Calculated properties

When rhombohedral SrAu4P2 (R-3m) is calculated with LDA, the N(E) within ~0.2 eV of EF is 0.195 states/eV per atom. When monoclinic AlB5P5As (Pm) is calculated with LDA, the cell volume per atom is 12.9 Å^3/atom. We ran r2SCANh on trigonal In3N2P (P31m) and found that its computed energy gap is 0.19 eV. We ran PET-OMat-S (machine-learned potential) on orthorhombic LuCoZn (Imma) (fixed ScCoZn cell) (remark: without LO-TO splitting) and found that its highest-frequency Γ mode without LO–TO splitting is 313 cm^-1.